DFT results

r2SCAN+rVV10 run on CdI2-type PdTe2(0001)/trigonal La2O3(0001) interface finished: shortest nearest-neighbor distance across the interface = 3.55 Å, interface dipole potential = 0.138 eV
r2SCAN+rVV10 run on R32 Ni3Se2(01-12) on Fm-3m Co(110) finished: W_sep = 3.04 J m⁻², shortest nearest-neighbor distance across the interface = 2.42 Å, contact potential difference = 0.320 eV